Q: What does DD-PBE0 on HSE06 geometries give for the Va_C–O_C center in carbon (Fd-3m) (charge -1, spin 3/2, about Cs symmetry) (remark: the ground state is unsure)?
A: The net unpaired spin on all carbon atoms combined is 2.87 electrons and the net unpaired spin on all oxygen atoms combined is 0.14 electrons.